First-principles data

ScHf₁₁N₁₆ in P2
functional: r2SCANh
mean atomic volume: 10.8 Å³ per atom